First-principles data

tetragonal ThPd₂Ge₂ (space group I4/mmm, tetragonal) | LDA | ΔH_f -0.86 eV/atom
tetragonal KBiZr₂O₆ (space group P4/mmm, tetragonal) | r2SCAN | mass density 6.210 g/cc | mean distance to the closest neighbouring atom 2.224 angstrom | lattice parameter along the a axis 4.125 angstrom | cell length c 8.275 angstrom | average nearest-neighbor distance at the 6-coordinate Zr site 2.077 angstrom